{"formula": "clean monoclinic ZrO2(-111) surface", "case": "Cl atom (bonded to Ti) of intact adsorbed TiCl4, θ = 0.75 nm⁻²", "xc": "r2SCAN+rVV10", "bond length Cl-Ti [Å]": 2.19, "height above the adsorbate-free surface's top heavy atom [Å]": 3.3}
{"formula": "pristine TiN (100) facet", "case": "Cl atom (bonded to Ti of the surface) of the adsorbed product of the step AlCl3 → AlCl2* + Cl*, θ = 0.86 nm⁻²", "xc": "r2SCAN+rVV10", "remark": "the product may have lower forms", "bond length Cl-Ti (to the surface) [Å]": 2.32, "height above the adsorbate-free surface's top heavy atom [Å]": 2.4}
{"formula": "bare C54-phase TiSi2(001)", "case": "Cl atom (bonded to Ti of the surface; one of 2 alike) of reacted SOCl2 (split into S (on Si and Ti), O (on Si and Ti) and 2 × Cl (on Ti)), θ = 0.64 nm⁻²", "xc": "r2SCAN+rVV10", "remark": "the thin slab distorts; the surface is metastable, as it has a lower form; other products may be lower", "bond length Cl-Ti (to the surface) [Å]": 2.26, "height above the adsorbate-free surface's top heavy atom [Å]": 2.4}